Task: estimate the HSE06 result for Sc on Hf's site next to interstitial H in monoclinic HfO2 (P21/c) (charge +1, spin 1/2, about C1 symmetry, nucleus: Hf with 7 O at 2.05 to 2.21 Å, 2.19 Å from the atom with the most spin) (remark: the isotropic part lacks core polarization).
Answer: Hf-177 isotropic HFCC -16.1 MHz and dipolar ¹⁷⁷Hf hyperfine coupling constant T (A∥ = a_iso + 2T) -0.78 MHz

Q: What does TASK give for interstitial O near the interface of monoclinic HfO2(001) on amorphous SiO2 (2.2 Å into the monoclinic HfO2 from interface 1, bonded to 2 Hf + 1 O at charge +2, bonded to 2 Hf + 1 Si at charge -2) (remark: one site in one model; the defect moves or rebonds away from this site; not converged with the cell's size; its depth differs with its charge; the same calculation in HSE06 missed its lab check)?
A: The (0/-2) charge transition level above the VBM of monoclinic HfO2 is 0.95 eV.

Task: estimate the ωB97M-V//ωB97X-D3(BJ) result for the gas-phase reaction BBr(NH2)2 + NH3 → B(NH2)3 + HBr.
Answer: molar reaction enthalpy ΔrH at T = 298 K 6.6 kJ/mol, reaction free energy ΔG at 100 °C and 1 bar 2.2 kJ/mol, reaction free energy ΔG at 200 °C and 1 bar 1.5 kJ/mol, reaction free energy ΔG at 300 °C and 1 bar 0.7 kJ/mol and reaction free energy ΔG at 400 °C and 1 bar -0.1 kJ/mol

Q: What does HSE06 give for F_O-F_O in sinoite (Si2N2O) (charge -1, spin 1/2, about Cs symmetry, nucleus: F with 2 Si at 1.91 to 1.92 Å, part of the defect, 1.91 Å from the atom with the most spin) (remark: this charge is never the stable one)?
A: The Voronoi atomic spin population ρ is 0.087 electrons, the site-projected net spin of s character (PAW sphere) is 0.005 electrons and the site-projected net spin of p character (PAW sphere) is 0.060 electrons.

Q: What does HSE06 give for V_O plus 2 N replacing 2 neighboring O, near the a-Al2O3/a-InGaZnO4 heterointerface (at a depth of 1.2 Å in amorphous Al2O3 from interface 1) (remark: one site in one model)?
A: The total spin magnetization in charge state +5 is 3 μB and the highest Hirshfeld atomic spin density, on N, q = +5 is 1.40 μB.

Q: What does r²SCAN ΔSCF give for Ga_As-Ga_As in zinc-blende GaAs (No. 216) (charge -2, atom: Ga with 4 Ga at 2.37 to 2.50 Å, part of the defect) (remark: such values missed their lab check, which had only other elements; one k-point can split like atoms by about 0.3 eV; less sure, as charge may have moved towards the hole)?
A: The Ga 2p binding energy shift with respect to the pristine bulk is -1.66 eV and the ΔEB(Ga 2p) due to final-state effects (vs. the pristine host) is -0.41 eV.

Q: What does HSE06 on r²SCAN geometries give for an H atom (neighbours In at 1.90 Å (which has 4 O), In at 1.94 Å (4 O); nearest O at 2.52 and 2.60 Å) at an O vacancy holding two H (charge 0; as two H on metals; the missing O was bonded to 3 In and 1 Ga; nearest metals In at 1.9 Å, In at 2.1 Å, Ga at 2.4 Å, In at 2.5 Å and In at 3.9 Å) in a-InGaO (In:Ga = 1:1) (remark: such values missed their lab check, which had only other elements; a learned potential made the glass)?
A: The ²H quadrupolar coupling constant (C_Q) is 0.049 MHz and the η (EFG) is 0.27.

Q: What does r²SCAN+rVV10 give for the reaction N(g) → N(surface) on initially bare CoSi2(111), ending in a Si-Co-Si trilayer, after adsorbing 3.6 N per nm² (1.10 nm² cell) (remark: not checked against measurements; a rebuilt layer, which a real surface needn't reach; this coverage is unstable against its neighbours, or a lower structure was missed)?
A: The average reaction energy from zero to this coverage is -5.29 eV.